Within a search for surface states (r²SCAN), Ga4SnO8 (C2/m) is found to have a calculated surface Eg with a semi-local functional of 1.97 eV.

scheelite ZrGeO4 was studied in a search for surface states (r²SCAN), where its calculated surface Eg with a semi-local functional equals 4.49 eV.

Within a search for surface states (r²SCAN), Ag3ZnF6 (P21/c) is found to have a calculated surface Eg with a semi-local functional of 0.35 eV.

Within a search for surface states (r²SCAN), 3C-SiC (F-43m) is found to have a calculated surface Eg with a semi-local functional of 0.61 eV.

rhombohedral Si8Te7Se (R3m, no. 160) was studied in a search for surface states (r²SCAN+rVV10, from the crystal's gap and with no slab) (remark: with no slab calculated), where its calculated surface Eg with a semi-local functional equals 0.00 eV.

Within a search for surface states (r²SCAN), orthorhombic LaSb3O9 (Cmcm, no. 63) (remark: may differ on a face or cut of like energy) is found to have a calculated surface Eg with a semi-local functional of 1.58 eV.

tetragonal Ag2MgGeTe4 (I-4, no. 82) was studied in a search for surface states (r²SCAN) (remark: may differ on a face or cut of like energy; a learned potential puts a cut that couldn't be used 0.06 J/m² lower), where its calculated surface Eg with a semi-local functional equals 0.57 eV.

orthorhombic ScInN2 (Pna21, no. 33) was studied in a search for surface states (r²SCAN) (remark: may differ on a face or cut of like energy), where its calculated surface Eg with a semi-local functional equals 1.62 eV.

Within a search for surface states (r²SCAN), BaTi2O5 (Pnma) (remark: may differ on a face or cut of like energy) is found to have a calculated surface Eg with a semi-local functional of 3.31 eV.

Within a search for surface states (r²SCAN), Ba3Ga4O9 (P-1) is found to have a calculated surface Eg with a semi-local functional of 3.41 eV.

Within a search for surface states (r²SCAN), wurtzite-derived Zn3MoN4 (remark: may differ on a face or cut of like energy) is found to have a calculated surface Eg with a semi-local functional of 2.29 eV.

Within a search for surface states (r²SCAN+rVV10), monoclinic Cu2SiTe3 (Cc, no. 9) (remark: may differ on a face or cut of like energy; a narrow gap among heavy atoms, without spin-orbit coupling) is found to have a calculated surface Eg with a semi-local functional of 0.00 eV.

orthorhombic Y2HfO5 (Cmcm, no. 63) was studied in a search for surface states (r²SCAN) (remark: may differ on a face or cut of like energy), where its calculated surface Eg with a semi-local functional equals 4.39 eV.

BaTe2O6 (Cmcm) was studied in a search for surface states (r²SCAN), where its calculated surface Eg with a semi-local functional equals 2.52 eV.

chalcopyrite CdSnP2 (I-42d) was studied in a search for surface states (r²SCAN+rVV10) (remark: may differ on a face or cut of like energy), where its calculated surface Eg with a semi-local functional equals 0.82 eV.

Within a search for surface states (r²SCAN), Sc2TiO5 (Cmc21) (remark: may differ on a face or cut of like energy) is found to have a calculated surface Eg with a semi-local functional of 3.40 eV.